one Pt atom on free-standing monolayer 1H-MoS2 with a 21.8° tilt boundary of pentagons and heptagons, with S-S bonds, where it lands by r2SCAN+rVV10 (remark: this method missed its lab check) → vertical distance from the sheet midplane 1.17 angstrom
Zr_Hf at the 180° domain wall on (010) in polar orthorhombic HfO$_2$ (space group Pca2_1), with the tetragonal pattern reversed and the polar layers in register, which is locally Pbca, at -2% biaxial strain across the polar axis, charge 0, defect at (0, 0, 0) of the non-polar parent's cell, one defect per 52 Å² of wall, wall moving with oxygen crossing the cation plane by HSE06 on r2SCAN+rVV10 geometries (remark: not checked against measurements) → barrier to the wall stepping through the defect in the more favourable direction 0.829 eV, energy barrier for the DW to step through the point defect, hard direction of motion 0.835 eV, highest overall energy barrier for domain-wall motion past the defect in the easier direction 0.837 eV, overall DW propagation barrier across the defect site (harder direction) 0.838 eV, domain-wall motion barrier without the defect, for the same wall area 0.831 eV
(La, Sc) co-substituted perovskite SrTiO$_3$ (1 La on Sr sites and 1 Sc on Ti sites per 8 formula units), one quasi-random cell, stress-free, space group R3 by r2SCAN+rVV10 (remark: not checked against measurements) → effective coordination number of La 10.4, maximum deviation of lanthanum from its ideal crystallographic position 0.13 angstrom, mean titanium–ligand distance 1.948 angstrom, minimum Ti bond distance d$_{min}$ 1.886 angstrom, effective coordination number of Ti 5.8, maximum deviation of titanium from its ideal crystallographic position 0.10 angstrom
α-quartz SiO$_2$, ($\mathrm{As_{Si}}$–$\mathrm{H_{i}}$) defect complex, total spin moment of 0 μB in the 0 charge state and 1 μB in the -1 charge state by r2SCAN (remark: it has rearranged away from the named sites; one charge is never the lowest (negative U); such energies were too low in their lab check) → E$_{opt}$ (vertical), electron photoionization to the conduction band from charge -1 3.11 eV, vertical transition energy for radiative hole capture, initial charge state -1 3.50 eV
polar orthorhombic (Pca21) ZrO2 with Bi on 6.25% of the cation sites and compensating vacancies on 1.56% of the O sites, stress-free, one quasi-random Zr30Bi2O63 cell by PBEsol (remark: not checked against measurements) → calculated E$_g$ (counting any defect levels) 2.54 eV
antipolar orthorhombic (Pbca) ZrO2 with Al on 12.5% of the cation sites and Ta on 12.5% of the cation sites, stress-free, one quasi-random Zr24Al4Ta4O64 cell by HSE06 on r2SCAN+rVV10 geometries (remark: not checked against measurements) → energy above the polar orthorhombic phase (Pca2_1) 42.7 meV per formula unit
wurtzite GaN with 8.33% B on the cation sublattice, (0001) film, biaxial strain ε = -2%, one quasi-random cation arrangement in a Ga$_{44}$B$_4$N$_{48}$ cell by r2SCAN+rVV10 (remark: not checked against measurements) → electromechanical coupling factor kt² 0.1 %
wurtzite AlN (space group P63mc), N on Al's site, charge -3, spin 1/2, about C1 symmetry, nucleus: Al with 4 N at 1.81 to 1.90 Å, 2.89 Å from the atom with the most spin by r2SCAN on HSE06 geometries (remark: the isotropic part lacks core polarization) → isotropic ²⁷Al HFCC -19.2 MHz, axial hyperfine coupling constant b of ²⁷Al with A∥ = a + 2b 1.14 MHz
amorphous In-Ga-Zn oxide (In:Ga:Zn = 3:1:1), O atom (bonded to 3 In and 1 Zn at 2.02 to 2.28 Å), defect-free, quenched sample 3 by r2SCAN with semicore states (remark: such values missed their lab check; a learned potential made the glass) → ¹⁷O quadrupolar coupling constant C_Q -2.11 MHz
gas-phase DEA reaction (CF$_3$)$_2$C=CH$_2$ + e⁻ → (CF$_3$)$_2$CCH + H⁻, parent molecule: hexafluoroisobutene by CCSD(T)//ωB97X-D3(BJ) (remark: not checked against measurements) → E$_{th}$ (thermochemical, 0 K) 4.14 eV
am-Al$_2$O$_3$ with a surface OH concentration of 7.2 per nm², surface O atom (bonded to S of the adsorbate; 1.1 Å below the adsorbate-free surface's top heavy atom) beside reacted SF4 (split into F2OS (with O from the slab, with no bond to the surface), HF (with H from the slab, with no bond to the surface) and F (on Al)), coverage 0.90 × 10¹⁴ cm⁻² by r2SCAN+rVV10 (remark: one small patch, and a learned potential made the glass; the surface is metastable, as it has a lower form; other products may be lower) → length of the O-S bond to the adsorbed species 1.44 angstrom
bare (001) surface of C54-TiSi$_2$, Ga atom (bonded to 3 C, and to Si and Ti of the surface) of intact adsorbed GaMe3, coverage 0.64 × 10¹⁴ cm⁻² by r2SCAN ΔSCF on r2SCAN+rVV10 geometries (remark: its lab check passed, but had no case like this; the thin slab distorts; the surface is metastable, as it has a lower form; its calibration, in a metal, may not carry over; at best metastable, as a reacted form is lower) → Ga 2p3/2 BE (vs. E$_F$, one-point calibration to experiment) 1116.30 eV
the gas-phase dissociative electron attachment e⁻ + SnMe(NH2)2 → Sn(NH2)2 + CH3⁻ by r2SCAN-D4//ωB97X-D3(BJ) (remark: not checked against measurements) → E$_{th}$ (thermochemical, 0 K) 0.95 eV
two-atom system of uncharged Se and Os in free space, lowest state found, impact parameter b = 0, vs. E$_{cm}$ by scalar-relativistic CCSD(T) (remark: not checked against measurements) → closest-approach distance at 300 eV 0.917 angstrom, closest-approach distance at 1000 eV 0.679 angstrom, closest-approach distance at 3000 eV 0.503 angstrom
Cu$_2$O (space group Pn$\bar{3}$m), ($\mathrm{H_{i}}$–$\mathrm{H_{i}}$) defect complex, ground-state configuration in each charge state by r2SCAN (remark: the supercell may bias an open shell's anisotropy; not checked against measurements) → minimum eigenvalue of the elastic dipole tensor P(q = +1), electron chemical potential at the VBM (positive for a defect that expands the host) 7.9 eV, second-largest principal value of the elastic dipole tensor P$_{ij}$ at q = +1 with the Fermi level at the valence band edge (positive sign for expansion) 8.3 eV, most positive principal value of the elastic dipole tensor for charge state +1, Fermi level pinned at the VBM (positive for an expansive defect) 10.4 eV
zinc-blende AlAs (space group F$\bar{4}$3m), $\mathrm{Fe_{Al}}$ center by DD-RSH-CAM (remark: this method missed its lab check) → maximum stable charge state 0.00 e, lowest charge state that is stable -1 e
cubic Laves phase Al$_2$Ca by PBEsol (remark: not checked against measurements) → A$_{FS}$ (sum of spin-up and spin-down) 26.9 Å⁻², mean Fermi velocity v$_F$ 8.01 ×10⁵ m/s, N(E$_F$) 0.449 states/(eV atom)
electron-attachment-induced fragmentation of gaseous Li(OAc) into OAc⁻ and a neutral lithium atom by PBE0-D3(BJ)//ωB97X-D3(BJ) (remark: not checked against measurements) → E$_{th}$ (thermochemical, 0 K) 1.87 eV
gaseous VOCl⁺, doublet, cation of: chlorooxovanadium by ωB97X-D3(BJ) → harmonic vibrational wavenumber (mode 1 of 3, in increasing order) 216 1/cm, harmonic vibrational wavenumber (mode 2 of 3, in increasing order) 536 1/cm, harmonic vibrational wavenumber (mode 3 of 3, in increasing order) 1222 1/cm
aqueous-phase deprotonation step [HfF$_3$(OH)(H$_2$O)$_2$] → [HfF$_3$(OH)$_2$(H$_2$O)]⁻ + H⁺ by PBE0-D3(BJ)/SMD//B3LYP-D4 with 12 explicit outer waters (remark: the same calculation in ωB97M-V/SMD missed its lab check; the method's mean absolute error on like measurements is 2.2 log units) → ionisation constant pKa at 25 °C 6.3
InGaZnO4 (space group P2/m), vacancy of In, Ga and Zn ordered in rows, charge 0, spin 1/2, on the In site with 6 O at a mean 2.19 Å, about C1 symmetry, nucleus: O with 1 O at 1.31 Å, 1 Zn at 2.22 Å and 1 In at 2.39 Å, 1.31 Å from the atom with the most spin by HSE06 (remark: the state is in doubt; the sign means little, as η is near 1) → ¹⁷O nuclear quadrupole coupling e²Qq/h -14.1 MHz, EFG asymmetry parameter η 0.91
hexagonal MoSi$_2$(10$\bar{1}$1) surface (Si-terminated) containing one P-on-Mo point defect at a depth of 1.2 Å, P displaced from the lattice site after relaxation by rev-vdW-DF2 (remark: a host atom moved far off its site) → height of the phosphorus atom over the uppermost atoms of the pristine surface 0.53 angstrom, P displacement from the ideal lattice site 1.83 angstrom, d$_{min}$(P–Si) 2.27 angstrom, QTAIM charge of P -0.96 e, maximum atomic displacement d$_{max}$ in the host 1.43 angstrom
RhAl (space group Pm$\bar{3}$m), $\mathrm{Rh_{Al}}$ center by PBEsol + dilute-defect thermodynamics (remark: not checked against measurements) → effective defect formation energy E$_f$,eff from the local Arrhenius slope of concentration at 300 °C, stoichiometric compound 2.29 eV, E$_f$^eff (300 °C, 0.2 at.% excess Al) 4.15 eV, E$_f$^eff (300 °C, 0.2 at.% excess Rh) 0.37 eV
bare TiN (100) substrate, C atom (bonded to 2 F and C, and to Ti of the surface; one of 2 alike) of intact adsorbed hexafluorobutadiene, coverage 0.86 × 10¹⁴ cm⁻² by r2SCAN ΔSCF on r2SCAN+rVV10 geometries (remark: its lab check passed, but had no case like this; partly dissociated, with a bond stretched by over 18%; at best metastable, as a reacted form is lower) → C 1s BE (vs. E$_F$, one-point calibration to experiment) 287.34 eV
Si(001) with an overlayer of SiO$_2$ (model 3), O atom (bonded to 2 Si at 1.63 to 1.65 Å with an angle of 133°; 3.0 Å from the defect's centre; 1.4 Å into the amorphous SiO2 from the interface) at a Si dangling bond (backed by three Si, a centre of the Pb family) with P in place of the Si (charge 0; 0.8 Å into the Si from the interface) in a stack by r2SCAN ΔSCF on HSE06 geometries (remark: atoms' shifts narrowly missed their lab check; one small model of the interface) → O 1s binding energy shift relative to the average inside the defect-free amorphous SiO$_2$ -0.79 eV
N interstitial impurity inside a free-standing trigonal-prismatic (2H) WS$_2$ monolayer by HSE06 (remark: the same atoms are lower as another defect; not checked against measurements) → binding energy of the free neutral atom to the sheet (positive if bound) 0.69 eV
P42/nmc tetragonal HfO$_2$, Sc on 6.25% of cation sites, compensating O vacancies on 1.56% of O sites, on a (111) polar-phase template at +3% epitaxial strain, in its own energetically favored orientation, one Hf$_{30}$Sc$_2$O$_{63}$ quasirandom configuration by r2SCAN (remark: not checked against measurements; the tetragonal cell is distorted, and is tetragonal only on average) → one third of the trace of the optical dielectric tensor 4.61
diamond cubic Si (space group Fd$\bar{3}$m), $\mathrm{Co_{Si}}$ center by HSE06 → r$_{min}$(Co–Si), charge state q = +1 2.37 angstrom, Co displacement from the ideal lattice site, charge state +1 0.05 angstrom, r$_{min}$(Co–Si), charge state q = 0 2.34 angstrom, Co displacement from the ideal lattice site, charge state 0 0.00 angstrom, r$_{min}$(Co–Si), charge state q = -1 2.31 angstrom, Co displacement from the ideal lattice site, charge state -1 0.01 angstrom
gas-phase dissociative electron attachment e⁻ + Si(OMe)(OEt) → Si(OEt) + OCH3⁻ by PBE0-D3(BJ)//ωB97X-D3(BJ) (remark: not checked against measurements) → E$_{th}$ (thermochemical, 0 K) 3.13 eV
free-standing Hf$_{0.5}$Zr$_{0.5}$O$_2$ slab (parent phase: tetragonal P42/nmc, orientation: (100), cation layers: 8), indexed on a 3.6 × 3.6 × 5.2 Å cell, Hf and Zr in alternate planes, in-plane lattice relaxed, with areas as cut, bare by HSE06 on r2SCAN+rVV10 geometries (remark: not checked against measurements) → polymorph energy of the bulk from which the slab was cut, measured from the monoclinic (P21/c) bulk 124.3 meV per cation
wurtzite AlN with Mg on 16.7% of the cation sites and Ta on 8.33% of the cation sites, stress-free, one quasi-random Al36Mg8Ta4N48 cell by r2SCAN+rVV10 → mean Z*$_⊥$(Al), perpendicular to c 2.59 e, mean BEC of Al along c 2.72 e, mean Z*$_⊥$(Mg), perpendicular to c 1.82 e, mean BEC of Mg along c 2.03 e, mean Z*$_⊥$(Ta), perpendicular to c 3.66 e, mean BEC of Ta along c 4.24 e
surface decomposition of CH$_3$OH* to CH$_3$O* + H* on the Si termination of tetragonal-phase WSi$_2$(112) by rev-vdW-DF2 (remark: not checked against measurements) → reaction energy with each species adsorbed separately -1.42 eV